## Sc5CoSe5 in C2/m, monoclinic
GGA-PBEsol results
magnetization M: 0.0 μ_B/atom

## Th2CsSb3 in P21/m, monoclinic
r2SCAN+rVV10 results
magnetization M: 0.0 μ_B/atom

## CuGaSiTe4 in I-4
HSE results
magnetization M: 0.0 μ_B/atom

## La4Sb2O in I4/mmm, tetragonal
r2SCAN+rVV10 results
magnetization M: 0.0 μ_B/atom

## YBi3O6 in P-1
r2SCAN+U results
magnetization M: 0.0 μ_B/atom

## Nb3Si2S6F6 in Cm, monoclinic
vdW-DF3-opt2 results
magnetization M: 0.0 μ_B/atom

## Sn2Cu7K2O12 in C2/m, monoclinic
r2SCAN+U+rVV10 results
magnetization M: 0.0 μ_B/atom

## sodium selenate in Fddd, orthorhombic
r2SCAN+rVV10 results
magnetization M: 0.0 μ_B/atom